Calculated properties

With transition-state theory on optB88-vdW//r2SCAN+rVV10, we obtain for the reaction O-H* + HfCp(OMe)3 → O-Hf(C5H5)(OMe)2* + MeOH (HfCp(OMe)3 = (cyclopentadienyl)trimethoxohafnium) at a full inhibitor layer of (dimethylamino)trimethylsilane (bound by SiMe3(NMe2) + H* → SiC3H9* + C2H7N; 2.8 per nm²) on amorphous SiO$_2$ surface with an OH density of 4.1 nm⁻² (lateral cell area 1.45 nm², under 10 Pa of gas) (remark: not checked against measurements; one patch of a glass that a learned potential made; the slab has a lower form; with estimated vibrations) a log₁₀ of the net reaction rate per surface site (s⁻¹) at 150 °C, side reactions ignored of -13.2, a log₁₀ of the net reaction rate per surface site (s⁻¹) at 250 °C, side reactions ignored of -12.1 and a log₁₀ of the net reaction rate per surface site (s⁻¹) at 350 °C, side reactions ignored of -11.3.

Calculations on the reaction RuO4 → RuO4* (in which the surface's Si-N bond parts) on non-crystalline Si$_3$N$_4$ with 4.3 surface NH$_2$ and 4.3 surface NH per square nanometer (lateral cell area 1.16 nm², under 10 Pa of gas) with transition-state theory on rev-vdW-DF2//r2SCAN+rVV10 (remark: this method missed its lab check on sticking probabilities; an electron probably moves on adsorption; an unconfirmed saddle; its edge-sharing tetrahedra may be unusually reactive; its electronic state is in doubt; one patch of a glass that a learned potential made; the slab has a lower form; with estimated vibrations) yield a log₁₀ of the net reaction rate per surface site (s⁻¹) at 150 °C, side reactions ignored of -5.2, a log₁₀ of the net reaction rate per surface site (s⁻¹) at 250 °C, side reactions ignored of -4.8, a log₁₀ of the net reaction rate per surface site (s⁻¹) at 350 °C, side reactions ignored of -5.9 and a log₁₀ of the net reaction rate per surface site (s⁻¹) at 450 °C, side reactions ignored of -6.8.